| Formula | System | Theory | Remark | Mean ICOHP of the intact Sr–O back bonds before modification, for surface Sr bonded to 1 Cl of the added atoms [eV] | ⟨ICOHP⟩ of intact Sr–O backbonds, after modification, surface Sr with 1 added Cl [eV] |
|---|---|---|---|---|---|
| hydroxylated, reconstructed SrO-terminated (001) surface of tetragonal SrTiO3, with OH bridging two Sr and lattice OH, after replacing 0.8 OH per nm² by Cl | surface unit cell of 1.21 nm² | r²SCAN+rVV10 | from a provisional projection | -0.72 | -0.74 |